First-principles data

diamond cubic Si (Fd-3m), Pd on Si's site, in its lowest form at each charge | DFT-HSE06 (remark: the spin is unsure) | (+1/0) charge transition level above the VBM at -1.5% hydrostatic volume change 0.319 eV | (+1/0) charge transition level above the VBM at +1.5% hydrostatic volume change 0.339 eV | defect level (+1/0) above E_v with -2% biaxial strain in the (001) plane, in the energetically preferred orientation 0.020 eV | defect level (+1/0) above E_v with +2% biaxial strain in the (001) plane, in the energetically preferred orientation 0.104 eV | (+1/0) charge transition level above the VBM at -1% strain under uniaxial stress along [110], most favorable defect orientation 0.204 eV | (+1/0) charge transition level above the VBM at +1% strain under uniaxial stress along [110], most favorable defect orientation 0.271 eV
Ce-doped polar orthorhombic ZrO₂ (Pca2₁) with Ce on 3.12% of cation sites, stress-free boundary conditions, one quasirandom Zr₃₁CeO₆₄ simulation cell, whole-cell polarization switching that swaps polar and spacer layers | DFT-PBEsol (remark: not checked against measurements) | energy barrier for polarization reversal 35.7 meV per formula unit | energy difference between the reversed and initial states at fixed dopant positions -0.1 meV per formula unit | half of the polarisation reversal 2P_s along the c-axis 53.0 μC/cm2
wurtzite ZnO (P63mc), vacancy of O, net spin 1 μB at charge +1 and 0 μB at charge 0 | DFT-r2SCAN (remark: one charge is never the lowest (negative U); this method missed its lab check) | (1+/0) donor level above the valence band 0.41 eV | (1+/0) donor level below the conduction band 0.85 eV
a parallel bilayer of WSi2N4 on MoSi2N4 in AbBcBbA BcCaCcB stacking, sites lettered from the bottom, anions in capitals, strained to a common lattice | DFT (LDA) (remark: not checked against measurements) | vdW gap d_vdW (atomic plane to atomic plane) 2.999 Å | potential step (top vacuum minus bottom vacuum) 138.7 mV | interlayer C-mode frequency (rigid-layer approximation) 15.5 cm-1 | interlayer breathing mode of rigid layers 25.7 cm-1